Simulation summary

PET-OMat-S (machine-learned potential) gives TiCr₆Ge₆ (No. 191) an elastic stiffness c44 of 100.6 GPa, a ν (Hill average) of 0.247, a longitudinal sound speed in the polycrystalline material of 6.331 km/s, a polycrystalline shear wave velocity of 3.667 km/s and a Debye temperature from elastic constants of 505.3 K.
PET-OMAD-S (machine-learned potential) gives La₄Sn₃ (No. 148) (in the unit cell of La₄Zn₃) an elastic stiffness c44 of 15.85 GPa, a ν (Hill average) of 0.377, a longitudinal sound speed in the polycrystalline material of 3.975 km/s, a polycrystalline shear wave velocity of 1.767 km/s and a Debye temperature from elastic constants of 201.9 K.
EAM (force field) predicts that FeCo₄Ni₄ (No. 139) has an elastic stiffness c44 of 110.6 GPa, a ν (Hill average) of 0.325, a longitudinal sound speed in the polycrystalline material of 5.485 km/s, a polycrystalline shear wave velocity of 2.796 km/s and a Debye temperature from elastic constants of 418.4 K.
SevenNet-0 (machine-learned potential) predicts that Hf4Ru2NiGa (R-3m) has an elastic stiffness c44 of 21.78 GPa, a ν (Hill average) of 0.429, a longitudinal sound speed in the polycrystalline material of 3.673 km/s, a polycrystalline shear wave velocity of 1.296 km/s and a Debye temperature from elastic constants of 169.3 K.
PBEsol gives cobalt metaphosphate (No. 162) (in the unit cell of CoAs₂O₆) an elastic stiffness c44 of 39.40 GPa, a maximum site-projected spin moment of 2.646 μ_B, a ν (Hill average) of 0.225, a longitudinal sound speed in the polycrystalline material of 6.728 km/s, a polycrystalline shear wave velocity of 4.008 km/s and a Debye temperature from elastic constants of 616.0 K.
PET-OMAD-S (machine-learned potential) predicts that CuCdHgGaS₄ (No. 82) has an elastic stiffness c44 of 31.73 GPa, a ν (Hill average) of 0.350, a longitudinal sound speed in the polycrystalline material of 4.223 km/s, a polycrystalline shear wave velocity of 2.027 km/s and a Debye temperature from elastic constants of 244.3 K.
SevenNet-l3i5 (machine-learned potential) predicts that SrMnTeO₆ (No. 149) has an elastic stiffness c44 of 33.57 GPa, a ν (Hill average) of 0.296, a longitudinal sound speed in the polycrystalline material of 5.450 km/s, a polycrystalline shear wave velocity of 2.935 km/s and a Debye temperature from elastic constants of 405.0 K.
PET-OMat-S (machine-learned potential) predicts that Ga₄AlBAs₆ (No. 156) (in the unit cell of Ga₄AlBP₆) has an elastic stiffness c44 of 30.89 GPa, a ν (Hill average) of 0.350, a longitudinal sound speed in the polycrystalline material of 5.621 km/s, a polycrystalline shear wave velocity of 2.696 km/s and a Debye temperature from elastic constants of 336.6 K.